Computed values

1. gaseous LaCl: PBE0-D3(BJ) (remark: a ground state's spin is unsure) coordination bond length La-Cl, central atom to ligand 2.512 Å, q(La) of the central atom, IAO 0.31 e, Q_Bader of the central La 0.70 e